Rh8Pd in I4/mmm, no. 139, neutral interstitial boron, 27-atom cell, Rh-rich
functional: HSE06
remark: doubtful: it includes the strain energy of another functional's geometry
formation energy: -0.60 eV

Mg2Y3Ag in P4/mmm, neutral Ag vacancy, 24-atom cell, from the pure elements
functional: r2SCAN
formation energy: 1.61 eV

Ge2OF4 in Cc, no. 9, neutral interstitial hydrogen, 28-atom cell, from the pure elements
functional: SevenNet-0 (machine-learned potential)
remark: doubtful: it includes the strain energy of another functional's geometry
formation energy: 0.42 eV

Ag7Al in P-1, no. 2, neutral silver self-interstitial, 24-atom cell, Ag-rich
functional: PBEsol
formation energy: 2.41 eV

CsRbCdHgSb2 in P3m1, neutral Cd vacancy, 24-atom cell, from the pure elements
functional: r2SCAN
remark: doubtful
formation energy: 1.71 eV

UNi4Al in F-43m, no. 216, neutral nickel-on-aluminum antisite defect, 24-atom cell, from the pure elements
functional: r2SCAN
formation energy: 0.13 eV

Ag3Al in C2/c, no. 15, neutral silver vacancy (next to 8 Ag and 4 Al), 32-atom cell, Ag-rich
functional: r2SCAN+D4
formation energy: 0.90 eV

Ge5Si2C in Cmm2, no. 35, neutral carbon vacancy, 32-atom cell, from the pure elements
functional: PET-OMat-S (machine-learned potential)
remark: doubtful: a label or description may not fit the structure that was computed
formation energy: -0.56 eV

Sr2Ir3CuGa4 in P-4m2, no. 115, neutral strontium vacancy, 30-atom cell, from the pure elements
functional: PET-MAD-S 1.6 (machine-learned potential)
formation energy: 3.52 eV

Mo3VSe4Te4 in P3m1, no. 156, neutral tellurium vacancy (site 3 of 4), 36-atom cell, from the pure elements
functional: BEEF-vdW
remark: doubtful: it includes the strain energy of another functional's geometry
formation energy: 2.17 eV

Zr2S3 in P-31c, no. 163, neutral sulfur self-interstitial, 40-atom cell, S-rich
functional: SevenNet-0 (machine-learned potential)
remark: doubtful
formation energy: 1.08 eV

HfZrTaSi6 in P2, no. 3, neutral hafnium vacancy, 36-atom cell, from the pure elements
functional: PBEsol
formation energy: 4.46 eV

Cs2RbInI4 in P2/m, neutral In vacancy, 32-atom cell, from the pure elements
functional: PET-OMat-S (machine-learned potential)
formation energy: 0.63 eV

InB3N4 in P3m1, no. 156, neutral nitrogen vacancy (site 1 of 4), 32-atom cell, from the pure elements
functional: PET-OMAD-S+D3(BJ) (machine-learned potential)
formation energy: -2.84 eV

MgZn7S7Se in P3m1, no. 156, neutral zinc vacancy (site 2 of 7), 48-atom cell, from the pure elements
functional: LDA
remark: doubtful: it includes the strain energy of another functional's geometry
formation energy: 4.10 eV

U2AsN2 in P-3m1, no. 164, neutral arsenic vacancy, 30-atom cell, from the pure elements
functional: LDA
remark: doubtful: it includes the strain energy of another functional's geometry
formation energy: 3.79 eV

Rb5AgSb2 in R-3m, no. 166, neutral antimony vacancy, 32-atom cell, from the pure elements
functional: r2SCAN
formation energy: 3.46 eV

CrAl2 in Cmcm, no. 63, neutral chromium vacancy, 48-atom cell, Cr-rich
functional: r2SCAN
formation energy: 1.15 eV

AuSn5Sb4 in I4/mmm, no. 139, neutral tin-on-antimony antisite defect (site 1 of 2), 30-atom cell, from the pure elements
functional: PET-MAD-S 1.6 (machine-learned potential)
formation energy: 0.24 eV

HfZrSn in Pnma, no. 62, neutral hafnium-on-tin antisite defect, 24-atom cell, from the pure elements
functional: r2SCAN
formation energy: 1.69 eV

GaAl5P6 in P31m, no. 157, neutral gallium-on-aluminum antisite defect (site 1 of 2), 36-atom cell, from the pure elements
functional: SevenNet-l3i5 (machine-learned potential)
formation energy: 0.43 eV

Ti2TaSi6 in C222, no. 21, neutral tantalum-on-titanium antisite defect, 36-atom cell, from the pure elements
functional: PET-OMat-S (machine-learned potential)
formation energy: 0.17 eV

Pt3Pd3GeSi2 in P3, neutral Pt vacancy, 27-atom cell, from the pure elements
functional: HSE06
remark: doubtful: it includes the strain energy of another functional's geometry
formation energy: 1.85 eV

PtSeTe in P3m1, no. 156, neutral tellurium vacancy, 27-atom cell, from the pure elements
functional: rev-vdW-DF2
formation energy: 2.29 eV

PbSnSSe in Cm, no. 8, neutral sulfur-on-tin antisite defect (site 1 of 2), 36-atom cell, from the pure elements
functional: r2SCAN+rVV10+SOC
remark: doubtful: it includes the strain energy of another functional's geometry
formation energy: 1.47 eV

Zn4SSeTe2 in R3m, no. 160, neutral sulfur-on-tellurium antisite defect (site 1 of 2), 32-atom cell, from the pure elements
functional: PET-OMAD-S (machine-learned potential)
formation energy: -0.79 eV

CaScSe2 in P4/nmm, no. 129, neutral selenium vacancy (next to 5 Ca and 1 Sc), 32-atom cell, from the pure elements
functional: r2SCAN
formation energy: 4.73 eV

Ba2Ag3ZnAl4 in P-4m2, no. 115, neutral aluminum vacancy (site 1 of 3), 30-atom cell, from the pure elements
functional: MACE-MPA-0 (machine-learned potential)
formation energy: 0.83 eV

RuAgO4 in C2/c, neutral Ru vacancy, 24-atom cell, from the pure elements
functional: AM05
remark: doubtful: it includes the strain energy of another functional's geometry
formation energy: 9.37 eV

TiPt5P in P4/mmm, neutral Ti interstitial, 28-atom cell, from the pure elements
functional: PBEsol
formation energy: 2.25 eV

SrCo3B2 in P6/mmm, neutral Co vacancy, 36-atom cell, from the pure elements
functional: PBEsol
formation energy: 2.24 eV

AuNi5Te8 in I-4m2, no. 119, neutral tellurium vacancy (next to 1 Au and 3 Ni), 28-atom cell, from the pure elements
functional: HSE06
remark: doubtful: it includes the strain energy of another functional's geometry
formation energy: 0.87 eV